We ran HSEsol on ordered Cs₀.₇₅Rb₀.₂₅Br [Im3̄m] and found that its formation energy per atom is -1.91 eV/atom.
We ran HSE06+D3 on AsTeCl [P6₃mc] and found that its formation energy per atom is -0.35 eV/atom.
When TlOBr [Pmmn] is calculated with vdW-DF3-opt2, the formation energy per atom is -0.64 eV/atom.
When Ba₂FeMoO₆ [I4/mmm] is calculated with r2SCAN+U, the formation energy per atom is -2.55 eV/atom.